First-principles data

Crystal; Space group; Functional; B0 [GPa]
Rb₂NbSeBrCl₄; I4mm; PET-MAD-S 1.6 (machine-learned potential); 15
MnFeB2; Amm2; HISS; 149
CoNi₄Al₅; P4/mmm; PBEsol; 178
Au₃Rh; Pm3̄m; LDA; 209
HfTi₂SiC₄; P3m1; PET-OMat-S (machine-learned potential); 157
CsMg4Bi3; P4/mmm; PBEsol+D3(BJ); 27
SrRuNi; Imma; PBEsol; 111
Ti₃Ge; I4/mmm; PBEsol; 135
Li2AgBiCl6; R3; PBEsol; 28
LaAuAl₆; P4/mmm; PET-OMAD-S (machine-learned potential); 77
TlGaCl₆; R3̄; PBEsol; 28
La₂Ag₂SbP; P6̄m2; PET-OMat-S (machine-learned potential); 68
BaCuAlSi₂; I4̄m2; MACE-MPA-0 (machine-learned potential); 60
Nb₄VCrMn₆; I4/mmm; MACE-MPA-0 (machine-learned potential); 216
Cs₂AuBr; Cmcm; PBEsol; 11
NbVW; I4mm; SevenNet-l3i5 (machine-learned potential); 212